We ran transition-state theory on HSE06-D3(BJ)//r2SCAN+rVV10 with a ωB97M-V cluster correction on the reaction O-Ti(C5H5)(NMe2)2* + NH3 → O-Ti(C5H5)(NH2)(NMe2)* + HNMe2 (co-reactant's ligand exchange; following O-H* + TiCp(NMe2)3 → O-Ti(C5H5)(NMe2)2* + HNMe2; the grafted Ti is bonded to one O of the surface) on α-cristobalite SiO2(101) with 4.9 single silanols per nm² (1.63 nm² cell) (remark: r2SCAN+rVV10 missed its lab check on barriers; a higher saddle may lie on the way) and found that its decadic logarithm of the rate of passage over the barrier (s⁻¹ per empty site) starting from gas at 1 Torr and 100 °C is -3.7, its decadic logarithm of the rate of passage over the barrier (s⁻¹ per empty site) starting from gas at 1 Torr and 200 °C is -2.7, its decadic logarithm of the rate of passage over the barrier (s⁻¹ per empty site) starting from gas at 1 Torr and 300 °C is -2.0, its decadic logarithm of the rate of passage over the barrier (s⁻¹ per empty site) starting from gas at 1 Torr and 400 °C is -1.5, its base-10 logarithm of the forward reaction rate constant (s⁻¹) from the adsorbed complex at 100 °C is -2.4 and its base-10 logarithm of the forward reaction rate constant (s⁻¹) from the adsorbed complex at 200 °C is 0.4.
We ran transition-state theory on HSE06-D3(BJ)//r2SCAN+rVV10 on the reaction Ge2H6(g) → GeH3* + GeH3* (dissociative adsorption; GeH3 goes to the Ge atom and GeH3 to the Sn atom) at neighbouring atoms of two dimers in one row (bare Ge and bare Sn) on otherwise H-passivated Ge(001)-2×1 surface (2.56 nm² cell) (remark: r2SCAN+rVV10 missed its lab check on barriers; a lower path may exist) and found that its decadic logarithm of the rate per available site in 1/s, from the gas phase over the barrier, at 1 Torr and 300 °C is -0.6, its decadic logarithm of the rate per available site in 1/s, from the gas phase over the barrier, at 1 Torr and 400 °C is -0.4, its decadic logarithm of the rate per available site in 1/s, from the gas phase over the barrier, at 1 Torr and 500 °C is -0.1, its log10 of the surface reaction rate constant in s⁻¹, starting from the adsorbed state, at 300 °C is 4.6, its log10 of the surface reaction rate constant in s⁻¹, starting from the adsorbed state, at 400 °C is 5.7 and its log10 of the surface reaction rate constant in s⁻¹, starting from the adsorbed state, at 500 °C is 6.5.
We ran transition-state theory on ωB97M-V//r2SCAN+rVV10 on the ligand transfer F* + BCl3 → Cl* + BFCl2, which hands Cl to a top Sn atom (originally bonded to 6 F; already with 1 Cl in place of as many F) on (001) SnF4 (1.65 nm² cell) (remark: r2SCAN+rVV10 missed its lab check on barriers; the products lie above the transition state) and found that its log10 of the rate in s⁻¹ at which a free site reacts over the barrier with the gas at 1 Torr, 150 °C is -6.3, its log10 of the rate in s⁻¹ at which a free site reacts over the barrier with the gas at 1 Torr, 250 °C is -5.0, its log10 of the rate in s⁻¹ at which a free site reacts over the barrier with the gas at 1 Torr, 350 °C is -4.1, its log10 of the surface reaction rate constant in s⁻¹ at 150 °C, from the adsorbed state is 1.6, its log10 of the surface reaction rate constant in s⁻¹ at 250 °C, from the adsorbed state is 3.3 and its log10 of the surface reaction rate constant in s⁻¹ at 350 °C, from the adsorbed state is 4.6.
We ran transition-state theory on r2SCAN+rVV10 on the etch step F2(g) → F (on a further Si and a further Ge) + F (on a further Si), with the surface's Si-Ge parted (the first reaction of F2 near the Si-Ge dimer bond of (*GeF)(*Si)2SiF) on F-covered Si0.5Ge0.5(100) surface (2×1, 1 F on each dimer atom) (near the site: one Ge that starts bonded to F at 1.75, Si at 2.40, Si at 2.47 and Ge at 2.44 Å, 1.22 nm² cell) (remark: this method missed its lab check on barriers; another bond may react more easily; one random arrangement of the alloy) and found that its log base 10 of the number of barrier crossings per second per open site from the gas at 250 °C and 1 Torr is 4.2 and its log base 10 of the number of barrier crossings per second per open site from the gas at 600 °C and 1 Torr is 3.7.